Simulation summary

[r2SCAN] Mg4Hg3Pb [Im-3m]: net magnetic moment μ = 0.00 μB/atom
[r2SCAN] stannite Cu2HgGeS4 [I-42m]: optical permittivity ε_opt = 10.31